At the HSE06 level, ordered Cs₀.₂₅Rb₀.₂₅Na₀.₅H in P4mm shows a calculated band gap of 3.56 eV.
According to PBE linear response, mean field, ThFeSi in I4₁md (transition: Néel) has a mean-field Néel temperature T_N from linear-response theory of 163 K.
At the PBE level, CuVO3 in C2/c shows a V/N of 64.0 A^3/atom.
According to r2SCAN, NaNi₂Se₂ in I4/mmm has a ΔHf of -0.54 eV atom⁻¹.
According to r2SCAN, AuCu3-type LaTl₃ has a V/N of 28.7 A^3/atom.
At the r2SCAN+U level, BeV₂O₄ in P2₁/c shows a V/N of 9.4 A^3/atom.
At the r2SCAN+rVV10 level, Rb₃ScV₂O₈ in P-3m1 shows a bulk elastic modulus of 60 GPa.
According to r2SCAN+rVV10, Pb₂ScNbO₆ in Cm has a ΔHf of -2.57 eV atom⁻¹.
At the r2SCANh level, TlBa₂TaO₆ in Fm-3m shows a V/N of 14.8 A^3/atom.
At the r2SCAN+U+rVV10 level, NbVBr₂Cl₂ in P2/c shows a largest atomic magnetic moment of 2.42 Bohr magnetons, a saturation magnetization of 0.00 T and an energy by which FM order is favored over the best competing order of -216 meV per magnetic atom.
According to r2SCAN, Cs3PO4 in I-42m has a V/N of 22.9 A^3/atom.
At the PBE level, α-MnS in Fm-3m shows a ΔHf of -0.52 eV atom⁻¹. In experiments on it, the formation enthalpy is -213.38 kJ/mol (298 K).